tetragonal TiTa3Nb4 intermetallic (space group P4/mmm, No. 123) by HISS → DOS near E_F (about ±0.2 eV) 1.234 states/eV per atom
Pt2Cu3 (space group R-3m), +1.2% biaxial strain in the (0001) plane by vdW-DF-C09 → DOS near E_F (about ±0.2 eV) 0.380 states/eV per atom, energy relative to the unstrained structure 4.879 meV per atom, mean in-plane stress (negative in compression) 4.397 GPa
tetragonal Ca2AgAl7 intermetallic (space group P-4m2, No. 115), constrained to the La2AgAl7 lattice by r²SCAN → DOS near E_F (about ±0.2 eV) 0.251 states/eV per atom
cubic PdAu3N (palladium gold nitride) (space group Pm-3m, No. 221) by HSE06 → DOS near E_F (about ±0.2 eV) 0.047 states/eV per atom, isotropic shear modulus μ (Hill approximation) 38.95 GPa, Young's modulus (Voigt–Reuss–Hill average) 107.5 GPa, C11 226.0 GPa, C12 112.2 GPa, C44 30.08 GPa
cubic Zr2MoPd intermetallic (space group Fm-3m, No. 225) by r²SCAN → DOS near E_F (about ±0.2 eV) 0.443 states/eV per atom, intraband plasma frequency ω_p (isotropic average) 3.612 eV, mean ρ_0 × λ over crystal directions 18.80 10⁻¹⁶ Ω m²
orthorhombic Zr2RuSi2 (zirconium ruthenium silicide) (space group Immm, No. 71), +1% strain applied along the [001] axis by PBEsol → DOS near E_F (about ±0.2 eV) 0.567 states/eV per atom, energy relative to the unstrained structure 1.437 meV per atom, uniaxial stress σ (positive in tension) 2.790 GPa
trigonal Ti2TaW3 intermetallic (space group P3m1, No. 156) by LDA → DOS near E_F (about ±0.2 eV) 1.101 states/eV per atom
hexagonal ordered Hf0.5Zr0.5B2 (space group P6/mmm, No. 191) by AM05 → DOS near E_F (about ±0.2 eV) 0.096 states/eV per atom
tetragonal WNb6Pd intermetallic (space group I4/mmm, No. 139) by LDA → DOS near E_F (about ±0.2 eV) 0.761 states/eV per atom
cubic NiV intermetallic (space group Pm-3m, No. 221), constrained to the MoV lattice by vdW-DF2 → DOS near E_F (about ±0.2 eV) 1.696 states/eV per atom, average electron speed at the Fermi level 2.602 10⁵ m/s, spin polarization near E_F 24.65 %, largest local magnetic moment (spin contribution) 1.468 Bohr magnetons
cubic Zr4C3N (space group Pm-3m, No. 221) by LDA → DOS near E_F (about ±0.2 eV) 0.205 states/eV per atom
tetragonal Zr2TaIr intermetallic (space group P42/mmc, No. 131), constrained to the Ti2TaIr lattice by r²SCAN → DOS near E_F (about ±0.2 eV) 0.735 states/eV per atom
SrAuAl3 (space group I4mm) by rSCAN → DOS near E_F (about ±0.2 eV) 0.353 states/eV per atom
tetragonal AgCdSeF (space group P4/nmm, No. 129), constrained to the AgPbSeF lattice by N12 → DOS near E_F (about ±0.2 eV) 0.161 states/eV per atom
orthorhombic Sc3As2S (space group Immm, No. 71), at a pressure of 20 GPa by r²SCAN → DOS near E_F (about ±0.2 eV) 0.243 states/eV per atom
monoclinic InAlGa2N3As (space group Pm, No. 6) by BLYP → DOS near E_F (about ±0.2 eV) 0.073 states/eV per atom
B2 VRu, +3% (110) biaxial strain, out-of-plane dimension fixed by MS1 → DOS near E_F (about ±0.2 eV) 1.670 states/eV per atom, average electron speed at the Fermi level 2.973 10⁵ m/s, energy relative to the unstrained structure 38.89 meV per atom, mean in-plane stress (negative in compression) 15.53 GPa
tetragonal Nb3WMo4 intermetallic (space group P4/mmm, No. 123) by HSE06 → DOS near E_F (about ±0.2 eV) 0.446 states/eV per atom
L12 MnNi3 (space group Pm-3m, No. 221), under uniaxial strain of +2% in the [110] direction, other dimensions fixed by rVV10+SOC → DOS near E_F (about ±0.2 eV) 1.043 states/eV per atom, largest local magnetic moment (spin contribution) 3.165 Bohr magnetons, maximum on-site orbital magnetic moment (absolute value) 0.029 Bohr magnetons [measured: unstrained MnNi3 (Pm-3m): ordered moment = 3.2 μB (for Mn, ordered alloy)]
MgB (space group R-3m) by PBEsol → DOS near E_F (about ±0.2 eV) 0.231 states/eV per atom, average electron speed at the Fermi level 7.049 10⁵ m/s, intraband plasma frequency ω_p (isotropic average) 5.728 eV, intraband plasma energy for polarisation parallel to the basal plane 6.179 eV, Drude plasma frequency for light polarized along c 4.699 eV, mean ρ_0 × λ over crystal directions 13.09 10⁻¹⁶ Ω m²
PtPd2 (space group Cmcm), -4.5% uniaxial strain along [001], other dimensions held by r²SCAN → DOS near E_F (about ±0.2 eV) 1.672 states/eV per atom, energy relative to the unstrained structure 25.87 meV per atom, uniaxial stress σ (positive in tension) -13.16 GPa
tetragonal SrMg2InZn intermetallic (space group I4mm, No. 107) by PBEsol → DOS near E_F (about ±0.2 eV) 0.610 states/eV per atom, isotropic shear modulus μ (Hill approximation) 13.23 GPa, Young's modulus (Voigt–Reuss–Hill average) 35.66 GPa, C11 41.63 GPa, C12 37.67 GPa, C13 34.38 GPa
orthorhombic ordered Zn0.25Cd0.75O (space group Pmmm, No. 47) by PBEsol → DOS near E_F (about ±0.2 eV) 0.117 states/eV per atom
tetragonal Hf4PtPd intermetallic (space group P4/mmm, No. 123), +2.4% strain applied along the [001] axis by r²SCAN → DOS near E_F (about ±0.2 eV) 0.568 states/eV per atom, uniaxial stress σ (positive in tension) 1.782 GPa
hexagonal YHfCu4Al2 intermetallic (space group P-6m2, No. 187) by SOGGA11 → DOS near E_F (about ±0.2 eV) 0.377 states/eV per atom
orthorhombic BaSrCu3O5 (barium strontium copper oxide) (space group Amm2, No. 38), biaxial ε_∥ = -2%, (001) plane by HSE06 → DOS near E_F (about ±0.2 eV) 0.117 states/eV per atom, energy relative to the unstrained structure -12.20 meV per atom, mean in-plane stress (negative in compression) 3.113 GPa
tetragonal WMo2 intermetallic (space group P4/mmm, No. 123) by PBEsol → DOS near E_F (about ±0.2 eV) 0.542 states/eV per atom, intraband plasma frequency ω_p (isotropic average) 7.950 eV, intraband plasma energy for polarisation parallel to the basal plane 7.970 eV, Drude plasma frequency for light polarized along c 7.910 eV, mean ρ_0 × λ over crystal directions 6.662 10⁻¹⁶ Ω m², resistivity–mean free path product in the basal plane 6.716 10⁻¹⁶ Ω m²
hexagonal TaZrCN (space group P63mc, No. 186), constrained to the TaNbCN lattice by PBEsol → DOS near E_F (about ±0.2 eV) 0.243 states/eV per atom
HfTaNbCu (space group F-43m), on the lattice of HfTaNbIr by LDA → DOS near E_F (about ±0.2 eV) 0.789 states/eV per atom, average electron speed at the Fermi level 3.866 10⁵ m/s
tetragonal CaTiAu2Ge (calcium titanium gold germanide) (space group I-4m2, No. 119) by r²SCAN → DOS near E_F (about ±0.2 eV) 0.537 states/eV per atom, intraband plasma frequency ω_p (isotropic average) 3.179 eV, intraband plasma energy for polarisation parallel to the basal plane 3.184 eV, Drude plasma frequency for light polarized along c 3.170 eV, mean ρ_0 × λ over crystal directions 20.49 10⁻¹⁶ Ω m², resistivity–mean free path product in the basal plane 20.50 10⁻¹⁶ Ω m²
B1 ZrC by LDA → DOS near E_F (about ±0.2 eV) 0.151 states/eV per atom, average electron speed at the Fermi level 5.583 10⁵ m/s
orthorhombic CrB, shear strain of +2.4% between the [100] and [010] directions by rev-vdW-DF2 → DOS near E_F (about ±0.2 eV) 0.684 states/eV per atom, average electron speed at the Fermi level 3.308 10⁵ m/s, energy relative to the unstrained structure 3.226 meV per atom, τ 5.213 GPa